Simulation summary

Task: estimate the PBEsol ΔSCF on HSE06 geometries result for a Hf atom (bonded to 6 O at 2.04 to 2.31 Å; 2.0 Å from the defect's centre; 3.9 Å into the monoclinic HfO2 from the interface) at an O vacancy (charge -2; 2.5 Å into the monoclinic HfO2 from the interface) in a stack of layer of (001)-oriented m-HfO<sub>2</sub> with an amorphous SiO<sub>2</sub> underlayer (remark: atoms' shifts narrowly missed their lab check; one small model of the interface; the frozen core made Hf's shifts 21% too large in test molecules).
Answer: ΔBE of Hf 4f (reference: mean line inside monoclinic HfO<sub>2</sub>, defect absent) -2.00 eV, initial-state part of the Hf 4f XPS chemical shift, measured from the mean line position within the monoclinic HfO<sub>2</sub> with the defect absent -1.34 eV and final-state contribution to the Hf 4f core-level shift relative to the average line inside defect-free monoclinic HfO<sub>2</sub> -0.66 eV